## cubic Y2O3 [Ia-3, cubic], interstitial Pt diffusion, path: the lowest for long-range travel, charge 0
r2SCAN meta-GGA results
remark: a rival form or path lies close; not checked against measurements
diffusion barrier at -1.5% volume change under isotropic (hydrostatic) strain: 1.373 eV
diffusion barrier at +1.5% volume change under isotropic (hydrostatic) strain: 1.601 eV
diffusion barrier with -2% equibiaxial strain applied in the (001) plane (most favourable orientation): 1.179 eV
diffusion barrier with +2% equibiaxial strain applied in the (001) plane (most favourable orientation): 1.514 eV
minimum hopping barrier among orientations at ε = -1% under uniaxial stress σ ∥ [110]: 1.403 eV
minimum hopping barrier among orientations at ε = +1% under uniaxial stress σ ∥ [110]: 1.456 eV

## zircon (ZrSiO4), interstitial N diffusion, path: the lowest for long-range travel, charge -3
r2SCAN meta-GGA results
remark: a rival form or path lies close; not checked against measurements
diffusion barrier at -1.5% volume change under isotropic (hydrostatic) strain: 1.505 eV
diffusion barrier at +1.5% volume change under isotropic (hydrostatic) strain: 1.709 eV
migration energy at -2% biaxial strain in the (001) plane: 1.319 eV
migration energy at +2% biaxial strain in the (001) plane: 1.829 eV
minimum hopping barrier among orientations at ε = -1% under uniaxial stress σ ∥ [100]: 1.545 eV
minimum hopping barrier among orientations at ε = +1% under uniaxial stress σ ∥ [100]: 1.670 eV

## zinc-blende ZnS [F-43m], Cu migration by the vacancy mechanism, path: the lowest for long-range travel, on Zn's site, paired with a vacancy of Zn, charge -2
r2SCAN meta-GGA results
remark: a rival form or path lies close; a doubtful electronic state; not checked against measurements
diffusion barrier at -1.5% volume change under isotropic (hydrostatic) strain: 1.265 eV
diffusion barrier at +1.5% volume change under isotropic (hydrostatic) strain: 1.312 eV
diffusion barrier with +2% equibiaxial strain applied in the (001) plane (most favourable orientation): 1.155 eV
minimum hopping barrier among orientations at ε = -1% under uniaxial stress σ ∥ [110]: 1.277 eV
minimum hopping barrier among orientations at ε = +1% under uniaxial stress σ ∥ [110]: 1.275 eV

## sphalerite ZnSe, interstitial Na diffusion, path: the lowest for long-range travel, charge +1
r2SCAN meta-GGA results
remark: not checked against measurements
diffusion barrier at -1.5% volume change under isotropic (hydrostatic) strain: 0.973 eV
diffusion barrier at +1.5% volume change under isotropic (hydrostatic) strain: 0.896 eV
diffusion barrier with -2% equibiaxial strain applied in the (001) plane (most favourable orientation): 0.970 eV
diffusion barrier with +2% equibiaxial strain applied in the (001) plane (most favourable orientation): 0.884 eV
minimum hopping barrier among orientations at ε = -1% under uniaxial stress σ ∥ [110]: 0.921 eV
minimum hopping barrier among orientations at ε = +1% under uniaxial stress σ ∥ [110]: 0.900 eV

## fcc Ni, interstitial C diffusion, path: the lowest for long-range travel
RPBE results
remark: this method missed its lab check
diffusion barrier at -1.5% volume change under isotropic (hydrostatic) strain: 1.649 eV
diffusion barrier at +1.5% volume change under isotropic (hydrostatic) strain: 1.546 eV
diffusion barrier with -2% equibiaxial strain applied in the (111) plane (most favourable orientation): 1.571 eV
minimum hopping barrier among orientations at ε = -1% under uniaxial stress σ ∥ [100]: 1.603 eV
minimum hopping barrier among orientations at ε = +1% under uniaxial stress σ ∥ [100]: 1.584 eV

## rhombohedral LaAlO3 [R-3c, rhombohedral], interstitial In diffusion, path: the lowest for long-range travel within one plane, charge +1
r2SCAN meta-GGA results
remark: rough, as the host's stress is far from linear; depends on the cell's size; a rival form or path lies close; not checked against measurements
diffusion barrier at -1.5% volume change under isotropic (hydrostatic) strain: 1.222 eV
diffusion barrier at +1.5% volume change under isotropic (hydrostatic) strain: 0.993 eV
migration energy at +2% biaxial strain in the (001) plane: 0.588 eV

## bcc W, vacancy-mediated Nb diffusion on the W sublattice, path: the lowest for long-range travel
DFT (PBEsol) results
remark: this method missed its lab check
diffusion barrier at -1.5% volume change under isotropic (hydrostatic) strain: 1.719 eV
diffusion barrier at +1.5% volume change under isotropic (hydrostatic) strain: 1.681 eV
diffusion barrier with -2% equibiaxial strain applied in the (110) plane (most favourable orientation): 1.605 eV
diffusion barrier with +2% equibiaxial strain applied in the (110) plane (most favourable orientation): 1.577 eV
minimum hopping barrier among orientations at ε = -1% under uniaxial stress σ ∥ [100]: 1.696 eV
minimum hopping barrier among orientations at ε = +1% under uniaxial stress σ ∥ [100]: 1.687 eV